First-principles data

gaseous Se(NiPr2)2 | PBE0-D3(BJ) | magnitude of the dipole moment 0.93 D | energy of the highest-lying occupied molecular orbital -6.05 eV | calculated H-L gap 5.82 eV | vibrational zero-point energy 1024.4 kJ/mol | standard molar entropy S°_m(298 K) 606 J/(mol K) | harmonic wavenumber of the strongest infrared band 3124 cm⁻¹
amorphous Si40C44H60 (SiC:H, [H] = 42 at.%), one HCl molecule | rev-vdW-DF2 on r²SCAN+rVV10 geometries (remark: not checked against measurements; the glass is a bond-switching model; for the intact gas, which may also react with the glass) | insertion energy at the most favorable site (from the gas phase, negative when bound, median across 5 cells) -0.18 eV
pristine TiN(100), pentanenitrile adsorbed, A = 1.16 nm², P = 10 Pa | transition-state theory on r²SCAN+rVV10 (remark: not checked against measurements) | log10(θ) at adsorption-desorption equilibrium for the intact molecule, 250 °C, reactions ignored -3.9
AlCl/Ru(0001), surface cell area 1.02 nm² | optB88-vdW//rev-vdW-DF2 (remark: not checked against measurements; at best metastable in rev-vdW-DF2; lies above a mixture of thinner and denser layers in rev-vdW-DF2) | mean adsorption energy per adsorbate at 10.8 per nm² (negative values mean binding) -2.87 eV